DFT results

Compound; System; Theory; Remark; Result
dissociation of adsorbed IrH(PF₃)₄ into adsorbed Ir(PF₃)₄ and H on PF₃-precovered Ir(111) (1.9 PF₃ per nm²); 1.61 nm² of surface per periodic cell; harmonic transition-state theory on RPBE//rev-vdW-DF2; "an adsorbed state may be short-lived; only a state on top of the layer, and a chemisorbed one may have been missed; no saddle, as the path falls straight to the products; may be too fast, as any rise to the separated fragments isn't counted; further bonds break past the saddle; the reactant is unbound in this method, so this means little"; "log10 of the forward rate constant in s⁻¹ (200 °C) -3.2; log10 of the forward rate constant in s⁻¹ (300 °C) -0.7; log10 of the forward rate constant in s⁻¹ (400 °C) 1.1"
reaction Mo(PhEt)2* → Mo(PhEt)* + PhEt* on Mo(111); PhEt: ethylbenzene; harmonic transition-state theory on RPBE//rev-vdW-DF2; "an adsorbate's ring lies on the surface, and has nearly left its metal; the reactant is unbound in this method, so this means little"; "log10 of the forward rate constant in s⁻¹ (200 °C) 12.1; log10 of the forward rate constant in s⁻¹ (300 °C) 12.2; log10 of the forward rate constant in s⁻¹ (400 °C) 12.3"
the reaction Si3H8* → SiH3SiH2SiH2* + H* on Si-terminated C54-TiSi2(111) precovered with 15.4 F per nm²; 1.36 nm² cell; harmonic transition-state theory on r2SCAN+rVV10//rev-vdW-DF2; "the same calculation in rev-vdW-DF2 missed its lab check on clean surfaces' barriers; the surface itself rearranges; the layer rearranges into a lower form than its reference; an adsorbed state may be short-lived; it may split as it lands; the layer has a lower arrangement that the search missed; counts from the reactant's rearranged layer; may include a further rebuilding of the surface"; "log10 of the forward rate constant in s⁻¹ (200 °C) -3.7; log10 of the forward rate constant in s⁻¹ (300 °C) -1.0; log10 of the forward rate constant in s⁻¹ (400 °C) 0.8"
reaction Me-amd* → CH3CNCH3* + CH3N* on Al-terminated Ni2Al3(10-11); Me-amd: N,N'-dimethylacetamidinate; harmonic transition-state theory on r2SCAN+rVV10//rev-vdW-DF2; the same calculation in rev-vdW-DF2 missed its lab check on barriers; "log10 of the forward rate constant in s⁻¹ (200 °C) 5.9; log10 of the forward rate constant in s⁻¹ (300 °C) 7.0; log10 of the forward rate constant in s⁻¹ (400 °C) 7.8; log10 of the backward rate constant in s⁻¹ (300 °C, per site at unit coverages) 1.8"
reaction Al(dmap)Cl* → AlCl* + dmap* on Al/Cu-terminated θ-CuAl2(101); dmap: 1-dimethylamino-2-propoxide; harmonic transition-state theory on optB88-vdW//rev-vdW-DF2; the same calculation in rev-vdW-DF2 missed its lab check on barriers; "log10 of the forward rate constant in s⁻¹ (200 °C) -0.8; log10 of the forward rate constant in s⁻¹ (300 °C) 1.7; log10 of the forward rate constant in s⁻¹ (400 °C) 3.5; log10 of the backward rate constant in s⁻¹ (300 °C, per site at unit coverages) 6.7"
reaction Ru(EtCp)(dmpd)* + O* → Ru(cyclo[C(CH2CH3)CCHCHCH])(dmpd)* + OH* on Ru(10-15); dmpd: 2,4-dimethylpentadienyl; harmonic transition-state theory on rev-vdW-DF2; "this method missed its lab check on barriers; the barrier may be far too high, as the path may not begin at the reactant's lowest pose"; "log10 of the forward rate constant in s⁻¹ (200 °C, per site at unit coverages) -0.8; log10 of the forward rate constant in s⁻¹ (300 °C, per site at unit coverages) 1.7; log10 of the forward rate constant in s⁻¹ (400 °C, per site at unit coverages) 3.4"
the reaction SiH3Cl* → SiH2Cl* + H* on Si-terminated TaSi2(10-12) precovered with 6.5 I per nm²; 1.53 nm² cell; harmonic transition-state theory on RPBE//rev-vdW-DF2; "the surface itself rearranges; an adsorbed state may be short-lived; the barrier may be far too high, as the path may not begin at the reactant's lowest pose; the layer rearranges into a higher form than its reference, and a lower one may exist; the search may have missed a lower arrangement of the layer; getting through the layer probably has a higher barrier; the reactant is unbound in this method, so this means little"; "log10 of the forward rate constant in s⁻¹ (200 °C) -8.3; log10 of the forward rate constant in s⁻¹ (300 °C) -5.0; log10 of the forward rate constant in s⁻¹ (400 °C) -2.7"
the reaction Ni(iPr-amd)2* → Ni(CH3CH(CH2)NC(CH3)NCH(CH3)CH3)(iPr-amd)* + H* on Al/Ni-terminated NiAl(110) precovered with 0.6 iPr-amd per nm²; 1.64 nm² cell, iPr-amd: N,N'-diisopropylacetamidinate; harmonic transition-state theory on optB88-vdW//rev-vdW-DF2; "the same calculation in rev-vdW-DF2 missed its lab check on clean surfaces' barriers; the layer rearranges into a higher form than its reference, and a lower one may exist; may be too fast, as any rise to the separated fragments isn't counted"; "log10 of the forward rate constant in s⁻¹ (200 °C) 2.8; log10 of the forward rate constant in s⁻¹ (300 °C) 4.7; log10 of the forward rate constant in s⁻¹ (400 °C) 6.0"
CH₂CHCHCCH₂* → CH₂CCHCCH₂* + H* step on the (001) face of Al/Cu-terminated η2-CuAl, indexed with b < c < a; -; harmonic transition-state theory on RPBE//rev-vdW-DF2; -; "log10 of the forward rate constant in s⁻¹ (200 °C) -1.6; log10 of the forward rate constant in s⁻¹ (300 °C) 1.0; log10 of the forward rate constant in s⁻¹ (400 °C) 2.8; log10 of the backward rate constant in s⁻¹ (300 °C, per site at unit coverages) 5.8; log10 of the reaction probability per collision from the gas (300 °C) -6.4"
the reaction Hf(CH3O)(CH3)* → Hf(CH3)* + CH3O* on Hf/N-terminated HfN(100); -; harmonic transition-state theory on RPBE//rev-vdW-DF2; -; "log10 of the forward rate constant in s⁻¹ (200 °C) -5.2; log10 of the forward rate constant in s⁻¹ (300 °C) -2.2; log10 of the forward rate constant in s⁻¹ (400 °C) -0.1; log10 of the backward rate constant in s⁻¹ (300 °C, per site at unit coverages) 4.7"
BCl* dissociation to B* and Cl* on the Rh(100) surface; -; harmonic transition-state theory on optB88-vdW//rev-vdW-DF2; "the same calculation in rev-vdW-DF2 missed its lab check on barriers; the saddle has no imaginary mode on a rigid slab"; "log10 of the forward rate constant in s⁻¹ (200 °C) 9.0; log10 of the forward rate constant in s⁻¹ (300 °C) 9.6; log10 of the forward rate constant in s⁻¹ (400 °C) 10.0; log10 of the backward rate constant in s⁻¹ (300 °C, per site at unit coverages) 4.6"
the reaction SiClCH2CHCH2* → CH2CHCH2* + SiCl* on Co/Si-terminated CoSi2(110); -; harmonic transition-state theory on rev-vdW-DF2; "this method missed its lab check on barriers; the surface itself rearranges"; "log10 of the forward rate constant in s⁻¹ (200 °C) 1.9; log10 of the forward rate constant in s⁻¹ (300 °C) 3.9; log10 of the forward rate constant in s⁻¹ (400 °C) 5.3"
dissociation of adsorbed Si₂H₆ into SiH₃SiH₂* and H* on the Ni/Si-terminated (111) surface of NiSi at an EtCp precoverage of 1.9 nm⁻²; 1.54 nm² of surface per periodic cell; harmonic transition-state theory on rev-vdW-DF2; this method missed its lab check on clean surfaces' barriers; "log10 of the forward rate constant in s⁻¹ (200 °C) 11.1; log10 of the forward rate constant in s⁻¹ (300 °C) 11.1; log10 of the forward rate constant in s⁻¹ (400 °C) 11.1; log10 of the backward rate constant in s⁻¹ (300 °C, per site at unit coverages) 1.0"
reaction Zr(CH3O)(MeCp)2* → Zr(CH3O)(MeCp)* + (MeCp)* on Al-terminated D023-ZrAl3(110); -; harmonic transition-state theory on optB88-vdW//rev-vdW-DF2; "the same calculation in rev-vdW-DF2 missed its lab check on barriers; the barrier may be far too high, as the path may not begin at the reactant's lowest pose; no saddle was found on the path"; "log10 of the forward rate constant in s⁻¹ (200 °C) 6.7; log10 of the forward rate constant in s⁻¹ (300 °C) 8.1; log10 of the forward rate constant in s⁻¹ (400 °C) 9.0; log10 of the backward rate constant in s⁻¹ (300 °C, per site at unit coverages) 5.6"
Langmuir–Hinshelwood step MoO₂Br₂* + Si* → MoO₂Br* + SiBr* on Si-precovered (8.9 Si per nm²), Si-terminated Mo₃Si(110); 1.35 nm² of surface per periodic cell; harmonic transition-state theory on optB88-vdW//rev-vdW-DF2; "the same calculation in rev-vdW-DF2 missed its lab check on clean surfaces' barriers; the surface itself rearranges; only an estimate, as no saddle converged; may be too fast, as any rise to the separated fragments isn't counted"; "log10 of the forward rate constant in s⁻¹ (200 °C, per site at unit coverages) 11.2; log10 of the forward rate constant in s⁻¹ (300 °C, per site at unit coverages) 11.5; log10 of the forward rate constant in s⁻¹ (400 °C, per site at unit coverages) 11.6"
reaction Si2H6* → 2 SiH3* on Ni-terminated δ-Ni2Si(100) (axes b < a < c) precovered with 13.4 Si per nm²; 1.05 nm² of surface per periodic cell; harmonic transition-state theory on rev-vdW-DF2; this method missed its lab check on clean surfaces' barriers; "log10 of the forward rate constant in s⁻¹ (200 °C) -1.1; log10 of the forward rate constant in s⁻¹ (300 °C) 1.2; log10 of the forward rate constant in s⁻¹ (400 °C) 2.8; log10 of the reaction probability per collision from the gas (300 °C) -10.2"
loss of one F atom from adsorbed SiF₂I₂ to the Si/Ti-terminated Ti₅Si₃(0001) surface, leaving SiFI₂* and F*; -; harmonic transition-state theory on optB88-vdW//rev-vdW-DF2; "the same calculation in rev-vdW-DF2 missed its lab check on barriers; the program warned about an electronic state; an adsorbate has partly split; the barrier may be too low, as DFT didn't follow the whole path; it probably has a faster way to split"; "log10 of the forward rate constant in s⁻¹ (200 °C) 10.1; log10 of the forward rate constant in s⁻¹ (300 °C) 10.6; log10 of the forward rate constant in s⁻¹ (400 °C) 10.9"
reaction Sc(MeCp)2* → Sc(MeCp)* + (MeCp)* on Sc/Si-terminated ScSi(010) (axes c < a < b); -; harmonic transition-state theory on r2SCAN+rVV10//rev-vdW-DF2; "the same calculation in rev-vdW-DF2 missed its lab check on barriers; a much lower path may exist; DFT didn't follow the whole path"; "log10 of the forward rate constant in s⁻¹ (200 °C) -2.2; log10 of the forward rate constant in s⁻¹ (300 °C) 0.5; log10 of the forward rate constant in s⁻¹ (400 °C) 2.4; log10 of the backward rate constant in s⁻¹ (300 °C, per site at unit coverages) 6.8"
reaction Ru(acac)3* → Ru(CH3C(O)CC(CH3)O)(acac)2* + H* on Al-terminated RuAl(100) precovered with 1.9 CH3CH(CH2)CH3 per nm²; 1.61 nm² cell, acac: acetylacetonate; harmonic transition-state theory on rev-vdW-DF2; "this method missed its lab check on clean surfaces' barriers; may be too fast, as any rise to the separated fragments isn't counted"; "log10 of the forward rate constant in s⁻¹ (200 °C) -9.0; log10 of the forward rate constant in s⁻¹ (300 °C) -5.1; log10 of the forward rate constant in s⁻¹ (400 °C) -2.3"
AlCl₃* → AlCl₂* + Cl* over Al-terminated Al₃Ti(110) in the presence of 3.6 N(CH₃)₂ per nm²; 1.4 nm² of surface per periodic cell; harmonic transition-state theory on optB88-vdW//rev-vdW-DF2; "the same calculation in rev-vdW-DF2 missed its lab check on clean surfaces' barriers; the barrier may be too high, as the path starts above the reactants' lowest state; may be too fast, as any rise to the separated fragments isn't counted"; "log10 of the forward rate constant in s⁻¹ (200 °C) -0.3; log10 of the forward rate constant in s⁻¹ (300 °C) 2.0; log10 of the forward rate constant in s⁻¹ (400 °C) 3.7; log10 of the reaction probability per collision from the gas (300 °C, if the layer doesn't block it) -0.4"
reaction AlI3* → AlI2* + I* on Al-terminated γ-TiAl(110) precovered with 17.5 Al per nm²; 1.37 nm² of surface per periodic cell; harmonic transition-state theory on RPBE//rev-vdW-DF2; may be too fast, as any rise to the separated fragments isn't counted; "log10 of the forward rate constant in s⁻¹ (200 °C) 10.1; log10 of the forward rate constant in s⁻¹ (300 °C) 10.5; log10 of the forward rate constant in s⁻¹ (400 °C) 10.8; log10 of the reaction probability per collision from the gas (300 °C) -0.1"
reaction cyclo[CH(SiCl)CHCHCHCH]* → cyclo[CH(Si)CHCHCHCH]* + Cl* on Si-terminated HfSi(210) (axes b < c < a); -; harmonic transition-state theory on optB88-vdW//rev-vdW-DF2; the same calculation in rev-vdW-DF2 missed its lab check on barriers; "log10 of the forward rate constant in s⁻¹ (200 °C) 10.6; log10 of the forward rate constant in s⁻¹ (300 °C) 11.0; log10 of the forward rate constant in s⁻¹ (400 °C) 11.2; log10 of the backward rate constant in s⁻¹ (300 °C, per site at unit coverages) 12.0"
reaction Si(CH3)(N(CH3)2)* → N(CH3)2* + SiCH3* on W(110); -; harmonic transition-state theory on RPBE//rev-vdW-DF2; -; "log10 of the forward rate constant in s⁻¹ (200 °C) 5.6; log10 of the forward rate constant in s⁻¹ (300 °C) 7.0; log10 of the forward rate constant in s⁻¹ (400 °C) 8.0; log10 of the backward rate constant in s⁻¹ (300 °C, per site at unit coverages) 1.0"
the reaction H2* → 2 H* on Co/Si-terminated CoSi(100) precovered with 17.9 H per nm²; 1.17 nm² cell; harmonic transition-state theory on RPBE//rev-vdW-DF2; getting through the layer probably has a higher barrier; "log10 of the forward rate constant in s⁻¹ (200 °C) 7.2; log10 of the forward rate constant in s⁻¹ (300 °C) 7.7; log10 of the forward rate constant in s⁻¹ (400 °C) 8.0; log10 of the backward rate constant in s⁻¹ (300 °C, per site at unit coverages) 13.1; log10 of the reaction probability per collision from the gas (300 °C, if the layer doesn't block it) -4.9"
SiHCl₃(ads) → SiHCl₂(ads) + Cl(ads) over O-precovered (12.3 per nm²) Ru/Si-terminated RuSi(110) of the CsCl type; 0.97 nm² of surface per periodic cell; harmonic transition-state theory on optB88-vdW//rev-vdW-DF2; "the same calculation in rev-vdW-DF2 missed its lab check on clean surfaces' barriers; the surface itself rearranges; the layer rearranges into a lower form than its reference; the layer has a lower arrangement that the search missed; the barrier may be too high, as the path starts above the reactants' lowest state; counts from the reactant's rearranged layer; the top may be too high, as its layer is in a higher form than the reactant's; the search may have missed a lower arrangement of the layer; may include a further rebuilding of the surface"; "log10 of the forward rate constant in s⁻¹ (200 °C) -20.0; log10 of the forward rate constant in s⁻¹ (300 °C) -14.4; log10 of the forward rate constant in s⁻¹ (400 °C) -10.5"
H₂O* dissociation to OH* + H* over Si-precovered, Si-terminated NiSi₂(111) (15.6 adatoms/nm²); 1.15 nm² of surface per periodic cell; harmonic transition-state theory on rev-vdW-DF2; "this method missed its lab check on clean surfaces' barriers; the surface itself rearranges"; "log10 of the forward rate constant in s⁻¹ (200 °C) 8.5; log10 of the forward rate constant in s⁻¹ (300 °C) 8.8; log10 of the forward rate constant in s⁻¹ (400 °C) 9.0; log10 of the reaction probability per collision from the gas (300 °C) -3.9"